Simulation summary

AM05 gives Fe3NiSb3As5 in Pm, monoclinic (remark: doubtful: the average over energy may be far from the value at the Fermi level itself, and can even change the other way) a near-Fermi-level density of states (DOS, window half-width ≈ 0.4 eV) of 0.487 states/eV per atom.

PBEsol gives Ba3ZrOsO7 in I4mm, tetragonal (constrained to the Sr3ZrOsO7 lattice) a near-Fermi-level density of states (DOS, window half-width ≈ 0.4 eV) of 0.268 states/eV per atom, a near-EF spin polarization of -0.21 % and a highest spin moment of any atom of 0.069 Bohr magnetons.